Simulation summary

Calculations on ordered Sr0.25Ca0.75Ge in Cm (+1% uniaxial strain parallel to [100]) with r2SCAN yield a maximum first-shell bond length around germanium of 2.610 angstrom and an average lateral strain of -0.220 %.

With PBEsol, we obtain for Al1 C1 Ta1 Zr1 in P6_3mc a bulk modulus B of 168 GPa.

With rigid-ion Morse (force field), we obtain for scheelite-type zirconium germanate (+1.5% (001) biaxial strain) a ΔE vs. the undeformed cell of 8.561 meV per atom and a half-trace of the in-plane stress tensor (compression negative) of 8.424 GPa.

With HSE06, we obtain for Co3Ir3Ni2Si4 in I-42m a mean atomic volume of 13.0 A^3/atom.

With PBEsol, we obtain for ordered K2Se0.5Te0.5 in R-3m a minimum optical phonon frequency ω_min at the Γ point (imaginary modes negative) of 45.47 cm-1, a one-third of the trace of the high-frequency dielectric tensor of 3.471, an isotropic average of the lattice thermal conductivity tensor at room temperature of 1.456 W m-1 K-1, a κ_lat ⊥ c at room temperature of 1.484 W m-1 K-1, a lattice thermal conductivity κL along c at room temperature of 1.399 W m-1 K-1 and a mean κ_lat of the monoisotopic crystal at room temperature of 1.465 W m-1 K-1.

With r2SCAN, we obtain for H6 K1 Rh1 Sr1 in F-43m (+1% (110) biaxial strain) an ε(0) of 8.0.

Calculations on Al1 Co3 in Fm-3m with PBEsol yield a mean atomic volume of 11.0 A^3/atom.

With MACE-MPA-0 (machine-learned potential), we obtain for Co2 Ge1 Ni2 Pb1 in P4mm (remark: doubtful: the cell is unstable against strain in DFT) an elastic stiffness c11 of 142.6 GPa, an elastic stiffness c12 of 103.1 GPa, an elastic stiffness c13 of 112.0 GPa, an elastic stiffness c33 of 139.7 GPa and an elastic stiffness c44 of -53.14 GPa.

Calculations on Al1 As5 Ga2 In2 in R3m with HSE06 yield a theoretical Eg^dir of 0.810 eV and a mh* (harmonic average over directions) of 0.149 m_0.

With SevenNet-0 (machine-learned potential), we obtain for Cd2 O3 Sr1 in Immm a bulk modulus B of 92 GPa.

With PBEsol, we obtain for H2 K1 Pd1 Rb1 in I4mm (remark: without LO-TO splitting) a top zone-centre optical mode of 1701 cm-1.

With PET-MAD-S 1.6 (machine-learned potential), we obtain for Ag1 In2 Li1 Se3 Te1 in P1 a bulk modulus B of 37 GPa.